Simulation summary

Within PW91, BaCaO6Sn2 (space group Fm-3m) is found to have an enthalpy of formation of -2.15 eV atom⁻¹.
Within r2SCAN, the TaW2(001) surface (space group Fmmm) (6.8 Å film) (remark: doubtful: it includes the strain energy of another functional's geometry) is found to have a surface energy γ of 3.62 J m-2.
Within PBE+D3(BJ), a 2D slab of BiSbSeTe2 (space group R3m) (3 layers) (remark: doubtful) is found to have an ionisation energy of 5.45 eV.
Within PBEsol, the (010) surface of In2GaAl2As5 (space group Cm) (4.1 Å film) is found to have a mean nearest-neighbour distance of 2.446 Å, a film thickness (nucleus to nucleus) of 2.853 Å and a shortest interatomic distance of 2.400 Å.
Within Stillinger-Weber (force field), Cd8S3SeTe4 (space group P3m1) is found to have an elastic stiffness constant C44 of 24.79 GPa, an ω_max(Γ) of the simulation cell of 341.9 cm-1, an energy relative to the composition-weighted average of Cd2STe and Cd2SeTe in their P3m1 forms of 0.192 meV per atom, a Poisson's ratio (Voigt–Reuss–Hill average) of 0.275, a longitudinal wave velocity of the polycrystalline aggregate of 3.854 km/s and a transverse sound velocity vt of the polycrystalline aggregate of 2.148 km/s.
the NbSi4Ti(110) surface (space group F222) (4.1 Å film) was studied in PBEsol, where its WF equals 4.19 eV.
Within PBE, a (001)-oriented slab of Al2CuMg (about 14 Å thick) is found to have a WF of 4.26 eV.
Co2Fe (space group I4/mmm) was studied in PBEsol, where its cell volume per atom equals 10.7 A^3/atom.